Within LAK on r2SCAN geometries, an O atom (bonded to 1 In, 1 Ga and 1 Zn; 3.00 Å from the defect) at interstitial H (charge +1; as a hydroxyl; nearest metals In at 2.5 Å, Zn at 2.5 Å, Zn at 2.7 Å, Zn at 2.7 Å and In at 2.7 Å) in a-InGaZnO4 (cooling rate 270 K/ps) (remark: such values missed their lab check; a learned potential made the glass) is found to have a ¹⁷O C_Q of 4.66 MHz.